First-principles data

| Compound | Symmetry | Case | Functional | Remark | Result |
|---|---|---|---|---|---|
| Hf4ZrS4Se6 | No. 8 | - | HSE06+D3(BJ) | - | calculated band-gap energy 1.27 eV |
| KB2TaO6 | Pmn21 | neutral B vacancy, 40-atom cell | DD-r2SCANH | doubtful | calculated widest gap in the density of states around E_F 3.656 eV |